{"compound": "nitrogen substituting for oxygen near the interface of amorphous HfO2 on amorphous InGa3Zn2O8", "system": "1.5 Å into the amorphous InGa3Zn2O8 from interface 1, at a site bonded to 2 Ga + 1 Hf", "method": "TASK", "remark": "one site in one model; a metastable level in HSE06; the glass itself may hold the carrier; includes a wider rearrangement of the stack; not converged with the cell's size; its depth differs with its charge; the same calculation in HSE06 missed its lab check", "E_t − E_v (+4/+1), a-InGa3Zn2O8 [eV]": 1.76}
{"compound": "defect complex of N_O and H near the interface of amorphous Al2O3 on amorphous InGa3Zn2O8", "system": "2.5 Å into the amorphous InGa3Zn2O8 from interface 1", "method": "TASK", "remark": "one site in one model; a metastable level in HSE06; the glass itself may hold the carrier; the passivant doesn't stay bonded at the defect; includes a wider rearrangement of the stack; an unsure charge correction; the same calculation in HSE06 missed its lab check", "E_t − E_v (+6/+5), a-InGa3Zn2O8 [eV]": 0.74, "E_t − E_v (+4/+3), a-InGa3Zn2O8 [eV]": 1.87}